Calculated properties

AlLa4Ge3 [Pmm2, orthorhombic] by r²SCAN -> electric field gradient Vzz at Al 1.57 ×10²¹ V/m², asymmetry parameter of the electric field gradient at Al 0.66, abs(CQ) for Al 5.57 MHz, highest Al NQR frequency 1.56 MHz